Simulation summary

Crystal & Space group & System & Theory & Remark & Result & measured \\
\hline
monoclinic In$_3$Se$_4$ & C2/m, no. 12 & (110)-oriented surface, 7.6 Å thick film & DFT (PBEsol) & - & work function 4.4 eV & - \\
orthorhombic Ag$_3$AsSe$_4$ & Pmn2$_1$, no. 31 & (100)-oriented surface, 11.9 Å thick film & HSE06 hybrid DFT & - & surface energy 0.2 J/m2 & - \\
SnPdSe$_4$ & - & freestanding sheet & vdW-DF-C09 & - & ionization energy 5.8 eV & - \\
orthorhombic Mo$_3$W$_2$V$_3$ & Immm, no. 71 & (100)-oriented surface, 4.6 Å thick film & HISS & - & work function 4.0 eV & - \\
zincblende AlAs & - & (110)-oriented surface, 8.0 Å thick film & r2SCAN meta-GGA & - & electron affinity 4.1 eV & AlAs (F-43m): electron affinity = 3.5 eV (approximate value) \\
CsCl-type CoSi & Pm-3m & - & optB88-vdW & - & density of states within about 0.4 eV of the Fermi level 0.692 states/eV per atom; spin polarisation near the Fermi level -35.61 %; largest spin moment on one atom 0.477 μB & - \\
hexagonal Al$_5$Si & P$\bar{6}$2m, no. 189 & (10$\bar{1}$0)-oriented surface, 4.2 Å thick film & r2SCAN meta-GGA & - & work function 4.2 eV & - \\
NbMoS2Se2 & Pmm2 & neutral S vacancy (next to 2 Mo and 1 Nb), 24-atom cell & HSE06+D3(BJ) & - & density of states within about 0.4 eV of the Fermi level 0.303 states/eV per atom & - \\
kesterite Cu2ZnGeS4 & I-4 & Mn substituting for Zn, 1 in 5 & r2SCAN meta-GGA & - & lattice constant a 5.310 Å; lattice constant c 10.57 Å; mean distance from the doped site to its 4 nearest neighbours 2.384 Å; change in volume per atom 0.511 % & - \\
tetragonal Pd$_4$P & I4$_1$/a, no. 88 & - & MACE-MPA-0 (machine-learned potential) & without LO-TO splitting & top optical phonon 313 cm-1 & - \\
cubic AgPd$_6$Pt & Fm$\bar{3}$m, no. 225 & Fe$_\text{Pd}$, substituted fraction x = 1/24 & r2SCAN meta-GGA & doubtful: the cells may be in different spin or electronic states, so their differences needn't come from the stated change & substitution energy -0.9 eV & - \\
orthorhombic Ag$_3$Yb$_5$ & Fmmm, no. 69 & Y$_\text{Yb}$ (9-fold site), substituted fraction x = 1/20 & HSE06 hybrid DFT & - & density of states within about 0.4 eV of the Fermi level 0.536 states/eV per atom & - \\
monoclinic Rh$_7$Sc$_3$P$_4$ & C2/m, no. 12 & V$_\text{Rh}$ (q = 0) (site 2 of 4), supercell of 28 atoms & r2SCAN+D3(BJ)-ATM & doubtful: the average over energy may be far from the value at the Fermi level itself, and can even change the other way & density of states within about 0.4 eV of the Fermi level 0.511 states/eV per atom & - \\
pyrochlore In$_2$Ge$_2$O$_7$ & - & Rh$_\text{In}$, substituted fraction x = 1/8 & PET-OMat-S+D3(BJ) (machine-learned potential) & - & substitution energy 4.1 eV & - \\
hexagonal NbSe$_2$ & P6$_3$/mmc, no. 194 & Pd$_\text{Nb}$ (site 2 of 2), substituted fraction x = 1/16 & r2SCAN+D3(BJ) & doubtful: the cells may differ in a second way, such as a distortion that only some of them made, so their differences needn't come from the stated change & substitution energy 2.2 eV & - \\
cubic CmO & Fm$\bar{3}$m, no. 225 & - & DFT (PBEsol) & not the ground state & volume 15 Å³/atom & - \\